First-principles data

We ran r2SCAN+rVV10 on the reaction Sn-O + HF → Sn-F + H-O of one molecule with one Sn-O bond in amorphous ZnSnO3 (at one 2 Å bond picked for a low transition state, with the attacked Sn bonded to 5 O, and the leaving O to 2 Sn and 1 Zn at angles of 126° and 132° to the bond, before the molecule comes) (remark: a learned potential made the glass) and found that its Bader effective charge of the Sn being attacked is 2.49 e and its Bader charge q(O) of the leaving atom is -1.28 e.